DFT results

RPBE at r²SCAN's lattice predicts that a carbon–germanium defect pair (C$_\text{Si}$–Ge$_\text{Si}$) in β-Si$_{3}$N$_{4}$ (charge 0, Cs symmetry) has a mean C–N distance (defect C to 4 N neighbours) of 1.528 Å.